Computed values

Task: estimate the PBEsol result for a neutral H interstitial in TeO3 (P6322) (48-atom cell, O-rich).
Answer: formation energy E<sub>f</sub> -1.44 eV

Q: What does rMS-RPBEl give for neutral In on the Pd site (next to 3 Hf, 3 In, 4 Pd and 1 Zr) in hexagonal ordered Hf<sub>0.5</sub>Zr<sub>0.5</sub>Pd<sub>2</sub>In (P-6m2, No. 187) (32-atom cell, chemical potentials of the pure elements) (remark: doubtful: it includes the strain energy of another functional's geometry)?
A: The formation energy E<sub>f</sub> is 0.99 eV.

Q: What does r2SCAN give for a neutral vacant Si site in trigonal calcium copper indium silicide (Ca<sub>3</sub>CuIn<sub>3</sub>Si<sub>2</sub>) (P31m, No. 157) (27-atom cell, chemical potentials of the pure elements)?
A: The formation energy E<sub>f</sub> is 0.70 eV.

Q: What does r2SCAN give for a neutral Ba vacancy (8-fold site) in Ba6Ni5O15 (R32) (26-atom cell, from the pure elements) (remark: doubtful)?
A: The formation energy E<sub>f</sub> is 7.75 eV.